CrMnIrAl in F-43m, no. 216 / r2SCAN / interband ε_2 at 3 eV: 14 / interband ε_2 at 5 eV: 8.6
AgZn6In in Pmm2, no. 25 / r2SCAN / interband ε_2 at 3 eV: 8.8 / interband ε_2 at 5 eV: 1.5
Mg6Ag5Au in Cmmm, no. 65 / r2SCAN / interband ε_2 at 3 eV: 3.5 / interband ε_2 at 5 eV: 2.7
Nb4CN in C2/m, no. 12 / r2SCAN / interband ε_2 at 3 eV: 17 / interband ε_2 at 5 eV: 12
Sc4Rh5In in P4/mmm, no. 123 / r2SCAN / interband ε_2 at 0.5 eV: 132 / interband ε_2 at 0.75 eV: 70 / interband ε_2 at 1 eV: 39 / interband ε_2 at 1.25 eV: 25 / interband ε_2 at 1.5 eV: 20 / interband ε_2 at 2 eV: 12
Sr2MgAg7 in P-4m2, no. 115 / r2SCAN / interband ε_2 at 0.5 eV: 77 / interband ε_2 at 0.75 eV: 50 / interband ε_2 at 1 eV: 30 / interband ε_2 at 1.25 eV: 16 / interband ε_2 at 1.5 eV: 15 / interband ε_2 at 2 eV: 7.7
Ti4InC2Te in P-6m2 / r2SCAN / interband ε_2 at 0.5 eV: 60 / interband ε_2 at 0.75 eV: 44 / interband ε_2 at 1 eV: 34 / interband ε_2 at 1.25 eV: 25 / interband ε_2 at 1.5 eV: 21 / interband ε_2 at 2 eV: 18
PdBiSb in Pmn21, no. 31 / r2SCAN+rVV10 / interband ε_2 at 3 eV: 13 / interband ε_2 at 5 eV: 4.6
Sr2PtP3 in Fmmm, no. 69 / r2SCAN / interband ε_2 at 3 eV: 11 / interband ε_2 at 5 eV: 6.3
Ba3Ag2Au in Cmmm, no. 65 / r2SCAN / interband ε_2 at 0.5 eV: 6.7 / interband ε_2 at 0.75 eV: 2.5 / interband ε_2 at 1 eV: 2.9 / interband ε_2 at 1.25 eV: 5.0 / interband ε_2 at 1.5 eV: 6.4 / interband ε_2 at 2 eV: 5.3
LaMg2Ga2 in I4/mmm, no. 139 / r2SCAN / interband ε_2 at 3 eV: 13 / interband ε_2 at 5 eV: 8.7
Sc2Ru in I4/mmm / r2SCAN / interband ε_2 at 3 eV: 16 / interband ε_2 at 5 eV: 10